DFT results

Li₂TlSbO₄ (space group No. 121), with the lattice vectors of Li₂TlAsO₄
functional: GAM
low-frequency dielectric constant: 11.4

yttrium pyrogermanate (space group No. 12), +2% (001) biaxial strain
functional: hybrid DFT (HSE06)
remark: without LO-TO splitting
maximum zone-center phonon frequency (no LO-TO splitting): 955 cm-1